{"compound": "tetragonal (P42/nmc) ZrO2 with La on 6.25% of the cation sites and compensating vacancies on 1.56% of the O sites", "system": "clamped to the polar phase's (001) plane at 0% biaxial strain, in its own lowest orientation, one quasi-random Zr30La2O63 cell", "method": "r2SCAN+rVV10", "mean Born effective charge of La [e]": 4.27, "mean Born effective charge of Zr [e]": 5.40, "mean Born effective charge of O [e]": -2.71}